Calculated properties

Formula  Method  Remark  Migration barrier of the Mg_Cu–V_Cu complex [eV]
bulk diffusion of Mg in Cu  RPBE  the same calculation in r2SCAN missed its lab check  0.66